formula  space group  case  method  remark  result
orthorhombic CuZrSi  Pnma, #62  geometry optimized at the r²SCAN level, axis convention b < a < c  HSE06 + Boltzmann transport with a constant relaxation time  the same calculation in r2SCAN missed its lab check on Hall coefficients for a constant mean free path  ordinary low-field Hall coefficient R_H for B ∥ a at 295 K (negative for electrons) 4.32 ×10⁻¹⁰ m³/C; ordinary low-field Hall coefficient R_H for B ∥ b at 295 K (negative for electrons) 4.50 ×10⁻¹⁰ m³/C; ordinary part of the weak-field Hall coefficient at 295 K for H//c (R_H < 0 if electron-like) 3.11 ×10⁻¹⁰ m³/C; orientation-averaged normal Hall coefficient at 295 K (low field, negative for n-type conduction) 3.98 ×10⁻¹⁰ m³/C
Al4Ca  I4/mmm  r2SCAN structure  r2SCAN + Boltzmann transport with a constant relaxation time  this method missed its lab check on Hall coefficients for a constant mean free path; the mean Hall coefficient's sign depends on the scattering that is assumed; so anisotropic that a polycrystal's value can lie far from the mean  ordinary low-field Hall coefficient R_H for B ∥ a at 295 K (negative for electrons) 2.69 ×10⁻¹⁰ m³/C; ordinary part of the weak-field Hall coefficient at 295 K for H//c (R_H < 0 if electron-like) 0.832 ×10⁻¹⁰ m³/C; orientation-averaged normal Hall coefficient at 295 K (low field, negative for n-type conduction) 2.07 ×10⁻¹⁰ m³/C
cubic HfSb  P213, #198  crystal structure from r2SCAN  HSE06 + Boltzmann transport with a constant mean free path  the same calculation in r2SCAN missed its lab check; the mean Hall coefficient's sign depends on the scattering that is assumed  ordinary Hall coefficient for ω_cτ ≪ 1 at 295 K (R_H < 0 for electrons) 1.09 ×10⁻¹⁰ m³/C
HfBe2  P6/mmm  r2SCAN structure  LAK + Boltzmann transport with a constant relaxation time  the same calculation in r2SCAN missed its lab check on Hall coefficients for a constant mean free path; the lattice has imaginary phonons at 295 K in one or more functionals  ordinary low-field Hall coefficient R_H for B ∥ a at 295 K (negative for electrons) 0.831 ×10⁻¹⁰ m³/C; ordinary part of the weak-field Hall coefficient at 295 K for H//c (R_H < 0 if electron-like) 3.22 ×10⁻¹⁰ m³/C; orientation-averaged normal Hall coefficient at 295 K (low field, negative for n-type conduction) 1.63 ×10⁻¹⁰ m³/C
Pt2Si  I4/mmm  -  RPBE + Boltzmann transport with electron-phonon scattering  the same calculation in r2SCAN missed its lab check on Hall coefficients for a constant mean free path; so anisotropic that a polycrystal's value can lie far from the mean  ordinary low-field Hall coefficient R_H for B ∥ a at 295 K (negative for electrons) -1.12 ×10⁻¹⁰ m³/C; ordinary part of the weak-field Hall coefficient at 295 K for H//c (R_H < 0 if electron-like) 0.786 ×10⁻¹⁰ m³/C; orientation-averaged normal Hall coefficient at 295 K (low field, negative for n-type conduction) -0.483 ×10⁻¹⁰ m³/C; μ_Hall (295 K, e-ph scattering only, from direction-averaged quantities) 10 cm²/(V s)
cubic barium metal  Fm-3m, #225  crystal structure from r2SCAN  LAK + Boltzmann transport with a constant relaxation time  the same calculation in r2SCAN missed its lab check on Hall coefficients for a constant mean free path; the lattice has imaginary phonons at 295 K in one or more functionals  ordinary Hall coefficient for ω_cτ ≪ 1 at 295 K (R_H < 0 for electrons) 124 ×10⁻¹⁰ m³/C
tetragonal AgZr2  I4/mmm, #139  crystal structure from r2SCAN  r2SCAN + spin-orbit coupling + Boltzmann transport with a constant mean free path  the same calculation in r2SCAN missed its lab check; the mean Hall coefficient's sign depends on the scattering that is assumed  ordinary low-field Hall coefficient R_H for B ∥ a at 295 K (negative for electrons) 0.411 ×10⁻¹⁰ m³/C; ordinary part of the weak-field Hall coefficient at 295 K for H//c (R_H < 0 if electron-like) -2.19 ×10⁻¹⁰ m³/C; orientation-averaged normal Hall coefficient at 295 K (low field, negative for n-type conduction) -0.457 ×10⁻¹⁰ m³/C
Heusler SnPd2Sc  -  crystal structure from r2SCAN  r2SCAN + spin-orbit coupling + Boltzmann transport with a constant relaxation time  the same calculation in r2SCAN missed its lab check on Hall coefficients for a constant mean free path  ordinary Hall coefficient for ω_cτ ≪ 1 at 295 K (R_H < 0 for electrons) 3.52 ×10⁻¹⁰ m³/C
orthorhombic Ni4Hf3Ge4  Immm, #71  r²SCAN geometry, a < b < c setting  HSE06 + Boltzmann transport with a constant mean free path  the same calculation in r2SCAN missed its lab check; so anisotropic that a polycrystal's value can lie far from the mean  ordinary low-field Hall coefficient R_H for B ∥ a at 295 K (negative for electrons) 5.51 ×10⁻¹⁰ m³/C; ordinary low-field Hall coefficient R_H for B ∥ b at 295 K (negative for electrons) -10.0 ×10⁻¹⁰ m³/C; ordinary part of the weak-field Hall coefficient at 295 K for H//c (R_H < 0 if electron-like) 27.5 ×10⁻¹⁰ m³/C; orientation-averaged normal Hall coefficient at 295 K (low field, negative for n-type conduction) 7.68 ×10⁻¹⁰ m³/C
rocksalt hafnium mononitride  Fm-3m, #225  crystal structure from r2SCAN  r2SCAN + spin-orbit coupling + Boltzmann transport with a constant relaxation time  the same calculation in r2SCAN missed its lab check on Hall coefficients for a constant mean free path  ordinary Hall coefficient for ω_cτ ≪ 1 at 295 K (R_H < 0 for electrons) -1.20 ×10⁻¹⁰ m³/C
hexagonal CuScGe  P-62m, #189  crystal structure from r2SCAN  r2SCAN + Boltzmann transport with a constant mean free path  this method missed its lab check; the mean Hall coefficient's sign depends on the scattering that is assumed; the bands' parts of the mean Hall coefficient nearly cancel, so unequal scattering could change even its sign; so anisotropic that a polycrystal's value can lie far from the mean  ordinary low-field Hall coefficient R_H for B ∥ a at 295 K (negative for electrons) -17.6 ×10⁻¹⁰ m³/C; ordinary part of the weak-field Hall coefficient at 295 K for H//c (R_H < 0 if electron-like) 31.7 ×10⁻¹⁰ m³/C; orientation-averaged normal Hall coefficient at 295 K (low field, negative for n-type conduction) -1.14 ×10⁻¹⁰ m³/C
rhombohedral AgLi2Ge  R-3m, #166  crystal structure from r2SCAN  r2SCAN + Boltzmann transport with a constant mean free path  this method missed its lab check; so anisotropic that a polycrystal's value can lie far from the mean  ordinary low-field Hall coefficient R_H for B ∥ a at 295 K (negative for electrons) 4.42 ×10⁻¹⁰ m³/C; ordinary part of the weak-field Hall coefficient at 295 K for H//c (R_H < 0 if electron-like) 4.00 ×10⁻¹⁰ m³/C; orientation-averaged normal Hall coefficient at 295 K (low field, negative for n-type conduction) 4.28 ×10⁻¹⁰ m³/C
orthorhombic RuTaSi  Ima2, #46  crystal structure from r2SCAN, cell edges c, a, b in order of increasing length  LAK + Boltzmann transport with a constant relaxation time  the same calculation in r2SCAN missed its lab check on Hall coefficients for a constant mean free path; so anisotropic that a polycrystal's value can lie far from the mean  ordinary low-field Hall coefficient R_H for B ∥ a at 295 K (negative for electrons) -12.3 ×10⁻¹⁰ m³/C; ordinary low-field Hall coefficient R_H for B ∥ b at 295 K (negative for electrons) -6.54 ×10⁻¹⁰ m³/C; ordinary part of the weak-field Hall coefficient at 295 K for H//c (R_H < 0 if electron-like) -0.167 ×10⁻¹⁰ m³/C; orientation-averaged normal Hall coefficient at 295 K (low field, negative for n-type conduction) -6.33 ×10⁻¹⁰ m³/C
monoclinic YCBr  C2/m, #12  geometry optimized at the r²SCAN level, axis convention b < a < c  r2SCAN + spin-orbit coupling + Boltzmann transport with a constant mean free path  the same calculation in r2SCAN missed its lab check; without dispersion, so weakly bound layers or chains may lie too far apart; so anisotropic that a polycrystal's value can lie far from the mean; numerically unsure, as it hardly conducts in one direction  orientation-averaged normal Hall coefficient at 295 K (low field, negative for n-type conduction) -4.98 ×10⁻¹⁰ m³/C
orthorhombic RhScGe  Pnma, #62  geometry optimized at the r²SCAN level, axis convention b < a < c  r2SCAN + Boltzmann transport with a constant relaxation time  this method missed its lab check on Hall coefficients for a constant mean free path; the mean Hall coefficient's sign depends on the scattering that is assumed  ordinary low-field Hall coefficient R_H for B ∥ a at 295 K (negative for electrons) 4.48 ×10⁻¹⁰ m³/C; ordinary low-field Hall coefficient R_H for B ∥ b at 295 K (negative for electrons) 2.70 ×10⁻¹⁰ m³/C; ordinary part of the weak-field Hall coefficient at 295 K for H//c (R_H < 0 if electron-like) -3.63 ×10⁻¹⁰ m³/C; orientation-averaged normal Hall coefficient at 295 K (low field, negative for n-type conduction) 1.19 ×10⁻¹⁰ m³/C
body-centered cubic molybdenum  -  -  RPBE + Boltzmann transport with electron-phonon scattering  the same calculation in r2SCAN missed its lab check on Hall coefficients for a constant mean free path  ordinary Hall coefficient for ω_cτ ≪ 1 at 295 K (R_H < 0 for electrons) 1.93 ×10⁻¹⁰ m³/C; lattice-scattering-limited Hall mobility at 295 K 33 cm²/(V s)